Computed values

With DFT-LDA, we obtain for Au5Ba (No. 191) (uniaxial [1-100] strain of +4.5%) (remark: doubtful: the k-mesh, or the interpolation on it, may be too coarse) a density of states within about 0.2 eV of the Fermi level of 0.434 states/eV per atom.
With r2SCAN meta-GGA, we obtain for Hg2O (dimercury oxide) (No. 224) (P = 2 GPa) (remark: doubtful) a density of states within about 0.2 eV of the Fermi level of 0.224 states/eV per atom.
Calculations on Ga4NiPdLa2 (No. 38) (uniaxial [010] strain of -1%) with DFT (PBEsol) yield a density of states within about 0.2 eV of the Fermi level of 0.663 states/eV per atom, an energy relative to the unstrained cell of 0.838 meV/atom and a uniaxial stress, positive in tension of -1.331 GPa.
Calculations on LiInO2 (lithium indate) (No. 123) (P4mm starting geometry) with r2SCAN meta-GGA yield a density of states within about 0.2 eV of the Fermi level of 0.063 states/eV per atom and an energy relative to the P4/mmm structure of 0.19 meV/atom.